{"compound": "tin lead chloride SnPbCl4", "space_group": "P-1", "method": "HSE", "remark": "doubtful: it includes the strain energy of another functional's geometry", "energy relative to the composition-weighted average of PbCl2 and SnCl2 in their P21/m forms [meV atom⁻¹]": 3.371}
{"compound": "strontium gold germanide Sr2Au3Ge", "space_group": "R-3m", "method": "GGA-PBEsol", "min. optical phonon freq. at Γ (imag. as negative) [cm^-1]": 44.83}
{"compound": "ZrVAg intermetallic", "space_group": "P4/nmm", "method": "HSE", "formation energy from the elements [eV/atom]": 0.0}
{"compound": "Zn3MgS2Te2", "space_group": "R3m", "method": "r²SCAN", "mh* (harmonic average over directions) [mₑ]": 0.355}